formula, space group, theory, remark, relative total energy (P-3m1 phase taken as zero) [meV per atom]
MgZn2O3, Immm, r2SCAN, -, -2.47
CsK2Br3, Immm, rSCAN, doubtful: it includes the strain energy of another functional's geometry, 10.31
ScAgTe2, P-4m2, LDA, -, 77.45
lanthana, R-3, WC, doubtful: it includes the strain energy of another functional's geometry, 100.1
dihafnium nitride, I41/amd, HSE06, doubtful: it includes the strain energy of another functional's geometry, 40.67
SrAg2Se2, I4/mmm, BLYP, -, 96.04
tetragonal germanium phosphide, -, LDA (VWN), doubtful: it includes the strain energy of another functional's geometry, -22.46